First-principles data

formula	symmetry	case	functional	result
wurtz-stannite Ag2CdSiS4	-	S 2p3/2 core level	HSE06	core-electron binding energy (CEBE) measured from the VB top 160.89 eV
K2P3	Fddd	K 2p core level, reference: potassium, in space group 229	r2SCAN	core-electron binding energy (CEBE) measured from the VB top 293.46 eV; BE shift -1.14 eV; ΔBE (initial-state contribution) -1.85 eV; screening contribution to ΔE_B 0.71 eV
Cu4FeGe2S7	C2	Cu 2p core level, reference: copper, in space group 225	r2SCAN	core-electron binding energy (CEBE) measured from the VB top 932.29 eV; BE shift -0.41 eV; ΔBE (initial-state contribution) -1.15 eV; screening contribution to ΔE_B 0.74 eV
wurtz-stannite Cu2ZnSiS4	-	Zn 2p core level, reference: zinc, in space group 194	r2SCAN	core-electron binding energy (CEBE) measured from the VB top 1022.18 eV; BE shift 0.38 eV; ΔBE (initial-state contribution) -0.71 eV; screening contribution to ΔE_B 1.09 eV
ordered ZnSe0.875S0.125	F-43m	Se 3d5/2 core level	HSE06	core-electron binding energy (CEBE) measured from the VB top 52.53 eV
tialite (Al2TiO5)	-	O 1s core level, reference: IrO2, in space group 136	r2SCAN	core-electron binding energy (CEBE) measured from the VB top 528.36 eV; BE shift -1.64 eV; ΔBE (initial-state contribution) -3.67 eV; screening contribution to ΔE_B 2.04 eV
Li3NbO4	I-43m	Li 1s core level, reference: lithium, in space group 229	r2SCAN	core-electron binding energy (CEBE) measured from the VB top 52.55 eV; BE shift -2.15 eV; ΔBE (initial-state contribution) -4.52 eV; screening contribution to ΔE_B 2.38 eV
YScO3	Ibca	Sc 2p3/2 core level	HSE06	core-electron binding energy (CEBE) measured from the VB top 397.98 eV
AuRu2O3F6	Cm	O 1s core level	HSE06	core-electron binding energy (CEBE) measured from the VB top 527.14 eV
ordered In0.75Ga0.25Sb	P-43m	Sb 3d5/2 core level	HSE06	core-electron binding energy (CEBE) measured from the VB top 524.78 eV
ordered In0.25Ga1.75O3	P-1	Ga 2p core level, reference: gallium, in space group 64	r2SCAN	core-electron binding energy (CEBE) measured from the VB top 1115.39 eV; BE shift -1.01 eV; ΔBE (initial-state contribution) -3.20 eV; screening contribution to ΔE_B 2.19 eV
TlAgTeO3	Iba2	Te 3d5/2 core level	HSE06	core-electron binding energy (CEBE) measured from the VB top 570.89 eV